Calculated properties

magnesium scandium oxide (Mg3Sc2O6) in R3m, no. 160 by PBEsol -> static ε_r 14